According to HSE06, triclinic C12H8N2NaO8P (space group P-1, No. 2) has a calculated VBM–CBM gap of 3.5 eV.
At the HSE06 level, C15H18ClNO (space group P-1) shows a calculated VBM–CBM gap of 4.9 eV.
According to HSE06, orthorhombic TaTl2CsO4 (space group Imm2, No. 44) has a calculated VBM–CBM gap of 4.0 eV.
According to r²SCAN, tetragonal AlNi9Fe2 (space group P4/mmm, No. 123) has a calculated VBM–CBM gap of 0.0 eV.
According to HSE06, trigonal CeTlLiBr6 (space group P-31c, No. 163) has a calculated VBM–CBM gap of 1.7 eV.
According to HSE06, Ba2Pt2Sn (space group C2/c) has a calculated VBM–CBM gap of 0.0 eV.
At the GW (G₀W₀@r2SCAN) level, rock-salt SrO (space group Fm-3m) shows a calculated VBM–CBM gap of 5.6 eV. Measurements on SrO (Fm-3m) find a band gap of 5.8 eV.
According to r²SCAN, rhombohedral Pd5Nb (space group R32, No. 155) has a calculated VBM–CBM gap of 0.0 eV.
At the HSE06 level, tetragonal URb4S5 (space group I4, No. 79) shows a calculated VBM–CBM gap of 2.2 eV.
At the HSE06 level, monoclinic CsBSe3 (space group P2_1/c, No. 14) shows a calculated VBM–CBM gap of 2.6 eV.
According to GW (G₀W₀@r2SCAN), Sr2CrTaO6 (space group Fm-3m) has a calculated VBM–CBM gap of 3.4 eV.
At the r2SCAN+U level, CuSc2NpO8 (space group C2/m) (remark: Its Cu is formally divalent, but has no moment here. Opposed spins weren't tried, and may lie lower and have a far wider gap, so this state and its values may be false) shows a calculated VBM–CBM gap of 0.6 eV.
At the HSE06 level, cubic ZrYBa2O6 (space group Fm-3m, No. 225) shows a calculated VBM–CBM gap of 0.0 eV.
According to r²SCAN, hexagonal Ir3LuB2 (space group P6/mmm, No. 191) has a calculated VBM–CBM gap of 0.0 eV.
According to HSE06, LaMgInTe3 (space group Cmcm) has a calculated VBM–CBM gap of 1.7 eV.
According to HSE06, tetragonal NiThSi (space group I4_1md, No. 109) has a calculated VBM–CBM gap of 0.0 eV.
At the HSE06 level, FrMoF4 (space group P4/mbm) shows a calculated VBM–CBM gap of 3.6 eV.
According to HSE06, RbKNp2Cl8 (space group P-1) has a calculated VBM–CBM gap of 3.8 eV.
At the HSE06 level, rhombohedral Rh2NiBa (space group R-3m, No. 166) shows a calculated VBM–CBM gap of 0.0 eV.
At the HSE06 level, tetragonal ULi2NaSe4 (space group I4/mmm, No. 139) shows a calculated VBM–CBM gap of 1.6 eV.
According to r²SCAN, monoclinic TiK2Si6O15 (space group P2_1, No. 4) has a calculated VBM–CBM gap of 4.1 eV.
According to r²SCAN, monoclinic AuPt3Ba6 (space group P2_1/m, No. 11) has a calculated VBM–CBM gap of 0.0 eV.
According to HSE06, tetragonal Ag5LuF8 (space group I-4, No. 82) has a calculated VBM–CBM gap of 2.5 eV.
According to r²SCAN, hexagonal Sn2Ir3Ca (space group P6/mmm, No. 191) has a calculated VBM–CBM gap of 0.0 eV.
According to HSE06, VW3Se8 (space group P-6m2) has a calculated VBM–CBM gap of 0.2 eV.
At the HSE06 level, hexagonal VNbAg2S4 (space group P-6m2, No. 187) shows a calculated VBM–CBM gap of 0.2 eV.
At the r²SCAN level, cubic Sn4Cu3O12 (space group Im-3, No. 204) shows a calculated VBM–CBM gap of 0.0 eV.
According to r2SCAN+rVV10, rhombohedral U3CeNa3Se8 (space group R-3m, No. 166) has a calculated VBM–CBM gap of 0.0 eV.
According to HSE06, CuAl2(P2O7)2 (space group P21/c) has a calculated VBM–CBM gap of 4.2 eV.
According to HSE06, orthorhombic Ca2NaBr5 (space group Cmcm, No. 63) has a calculated VBM–CBM gap of 5.5 eV.
At the r²SCAN level, tetragonal ZnAu2Ba5 (space group I4/mcm, No. 140) shows a calculated VBM–CBM gap of 0.0 eV.
According to HSE06, KP15 (space group P-1) has a calculated VBM–CBM gap of 2.0 eV. Experimentally, it has a band gap of 1.8 eV (single crystal, photoluminescence).